Sr2Pt3Zn4Ga (space group P-4m2)
functional: r²SCAN
electric field gradient Vzz at Sr: 2.82 ×10²¹ V/m²
asymmetry parameter of the electric field gradient at Sr: 0.43
size of the Sr NMR quadrupolar coupling CQ: 20.8 MHz
highest-frequency Sr NQR line: 3.42 MHz
electric field gradient Vzz at Ga: -2.01 ×10²¹ V/m²
asymmetry parameter of the electric field gradient at Ga: 0.00

La4Ni2Ag3 (space group P2/m)
functional: r²SCAN
elastic shear modulus: 18.5 GPa
modulus of elasticity: 50.0 GPa
Poisson's ratio: 0.35
mass per unit volume: 7.55 g/cm3
bulk modulus of elasticity: 54.7 GPa
elastic anisotropy index Aᵁ: 0.12

C4H15NO12Si5 (space group P21)
functional: r2SCAN+rVV10
n(C 2p) per atom summed over filled states: 3.1
DOS-weighted average of E − E_VBM over occupied C 2p states: -4.08 eV
n(O 2p) per atom summed over filled states: 5.2
DOS-weighted average of E − E_VBM over occupied O 2p states: -2.82 eV

Sc₆GeS₃ (space group P2₁/m)
functional: r²SCAN
Sc 3d partial density of states at the Fermi level per eV per Sc atom: 0.96
Ge 4s partial density of states at the Fermi level per eV per Ge atom: 0.006
Ge 4p partial density of states at the Fermi level per eV per Ge atom: 0.12
S 3p partial density of states at the Fermi level per eV per S atom: 0.046

Fe₄Cu₃GdO₁₂ (space group Im3̄)
functional: HSE06
size of the largest magnetic moment inside any gadolinium atomic sphere: 6.95 μ_B
size of the largest magnetic moment inside any iron atomic sphere: 3.98 μ_B

MoLi₂Na₂O₄ (space group P1̄)
functional: HSE06
calculated smallest direct band-gap energy Eg,dir: 1.95 eV

MgNaKO₂ (space group C2/c)
functional: HSE06
calculated VBM–CBM gap: 4.2 eV

PbB₂S₄ (space group P2₁/c)
functional: r²SCAN
average volume of lead atoms by Bader partitioning: 25.2 Å3
average volume of boron atoms by Bader partitioning: 3.6 Å3
average volume of sulfur atoms by Bader partitioning: 25.3 Å3

CuSrSi₂ (space group Pnma)
functional: r²SCAN
ΔHf: -0.4 eV/atom

CeV3(BO3)4 (space group R32)
functional: r2SCAN+U
n(Ce 5d) per atom summed over filled states: 1.1
DOS-weighted average of E − E_VBM over occupied Ce 5d states: -5.34 eV
n(Ce 4f) per atom summed over filled states: 1.2
DOS-weighted average of E − E_VBM over occupied Ce 4f states: -0.22 eV
n(V 3d) per atom summed over filled states: 3.1
DOS-weighted average of E − E_VBM over occupied V 3d states: -2.75 eV

Co₂Ag₄F₉ (space group C2/c)
functional: r2SCAN+U
μ0M: 0.38 T
P(EF): -100 %

RbNpSn2Br8 (space group P2/m)
functional: r2SCAN+U
absolute difference between majority- and minority-spin VBM energies: 0.51 eV
CBM offset between the two spin channels: 0.03 eV

GaRh₅Y₆ (space group Immm)
functional: r²SCAN
mean Bader charge on yttrium atoms: 1.60 e
mean Bader charge on rhodium atoms: -1.70 e
mean Bader charge on gallium atoms: -1.13 e

In₃Pd₂Ti₃ (space group P6̄2m)
functional: r²SCAN
Ti 3d partial density of states at the Fermi level per eV per Ti atom: 0.76
Pd 4d partial density of states at the Fermi level per eV per Pd atom: 0.20
In 5s partial density of states at the Fermi level per eV per In atom: 0.029
In 5p partial density of states at the Fermi level per eV per In atom: 0.13

Li₂GeAt₄ (space group C2/m)
functional: r2SCAN+rVV10
formation energy relative to the convex hull: 36 meV/atom
mass per unit volume: 6.58 g/cm3
SOC-corrected formation energy: -0.588 eV/atom

LaRu3Ga2 (space group P6/mmm)
functional: r²SCAN
(ρλ)_max (worst transport axis): 12.8 ×10⁻¹⁶ Ω m²
degree of transport spin polarisation: 16 %